PbCaS₂ (I4₁/amd) was studied in DD-r²SCANH with spin-orbit coupling, where its theoretical VBM–CBM gap equals 1.58 eV.
Mg7Al22O40 (C2) was studied in r2SCAN, where its theoretical VBM–CBM gap equals 5.32 eV.
Within HSE06, LuZnPO₈S (I4̄m2) is found to have a theoretical VBM–CBM gap of 6.01 eV.
KBa3Ga5Se10Cl2 (P1) was studied in G0W0 with spin-orbit coupling, where its theoretical VBM–CBM gap equals 3.88 eV.
Within HSE06, BaAgS₂O₈ (C2/m) is found to have a theoretical VBM–CBM gap of 2.23 eV.
Hf₂Ba₃O₇ (I4/mmm) was studied in r²SCAN+rVV10, where its theoretical VBM–CBM gap equals 4.15 eV.
Within r2SCAN, Au₄Ag₄As (I4/mmm) is found to have a theoretical VBM–CBM gap of 0.00 eV.
HfGe₇Si₄Se₂₄ (P1) was studied in HSE06, where its theoretical VBM–CBM gap equals 2.04 eV.